DFT results

| Formula | Symmetry | Case | Theory | Ionisation energy [eV] |
|---|---|---|---|---|
| Pb<sub>3</sub>S<sub>2</sub>Br<sub>2</sub> | C2/m, #12 | (110) face, 8.0 Å film | DFT (PBEsol) | 5.5 |